Formula & Symmetry & Case & Functional & Result \\
\hline
TaSnPt2Te8 & P2/m & +0.75% biaxial strain in the (001) plane & rev-vdW-DF2 & cell volume per atom 28.0 Å3/atom \\
orthorhombic PtTiMo₂Te₈ & Pmm2, no. 25 & - & rVV10 & enthalpy of formation -0.18 eV/atom \\
trigonal Zr₈Mo₄CN₃ & P-3m1, no. 164 & - & r2SCAN meta-GGA & cell volume per atom 16.1 Å3/atom \\
Ni11Zn2O13 & Immm & - & PBE+U & unit-cell parameter a 2.995 Å; cell length b 4.236 Å; cell length c 38.93 Å \\
orthorhombic Mg₂Cd₄SeTe₅ & Pmm2, no. 25 & - & PET-MAD-S 1.6 (machine-learned potential) & K0 38 GPa \\
hexagonal NiAl₇ & P-6m2, no. 187 & - & DFT (PBEsol) & density of states within about 0.2 eV of the Fermi energy 0.394 states/eV per atom \\
rock-salt TiN & Fm-3m, no. 225 & - & r2SCAN meta-GGA & density of states within about 0.2 eV of the Fermi energy 0.387 states/eV per atom; Fermi velocity averaged over the Fermi surface 7.683 10⁵ m/s \\
In2SeS & P63mc & - & SCAN & electron effective mass 0.13 m₀ \\
Pt2Ni2GeSi3 & Pm & +0.5% uniaxial strain along [010] & PET-OMat-S (machine-learned potential) & cell volume per atom 14.1 Å3/atom \\
L12 AuCu₃ & Pm-3m, no. 221 & - & EAM (force field) & min. optical phonon freq. at Γ (imag. as negative) 122.6 cm^-1 \\
orthorhombic Mg₃Zn₂S₅ & Immm, no. 71 & under uniaxial strain of -1% in the [010] direction & DFT (PBEsol) & maximum distance from Mg to its first-shell neighbors 2.603 Å; mean ε_trans 0.247 % \\
Sc₂SeTe₂ & - & two-dimensional crystal & HSE06 hybrid DFT & IP 5.82 eV \\
monoclinic VCuBr₂F & P2/m, no. 10 & at 2.5 GPa & DFT-LDA & net magnetic moment μ 0.60 μB per atom \\
Mg2C2O3Te3 & C2 & - & DFT (PBE) & electron effective mass 0.40 m₀ \\
orthorhombic Tl₂FBr & Amm2, no. 38 & at 8 GPa & DFT (PBEsol) & ρ 9.770 g/cm^3; avg. NN distance rNN 2.691 Å; avg. 1NN shell distance (Tl site) 2.966 Å \\
PbSnBr2I2 & Pm & - & DFT-LDA & electron effective mass 0.39 m₀ \\